First-principles data

With TASK, we obtain for half-Heusler BiNiY (F4̄3m) (+2% biaxial strain in the (001) plane) a computed smallest direct gap of 0.727 eV.